{"formula": "Re at the Σ3 (112)[1-10] symmetric tilt grain boundary in bcc Mo", "case": "one solute atom per 0.73 nm²", "xc": "r2SCAN", "remark": "not checked against measurements", "E_seg^FS (substitutional site in bulk Mo → most stable site on either fracture surface, negative = bound) [eV]": -0.07}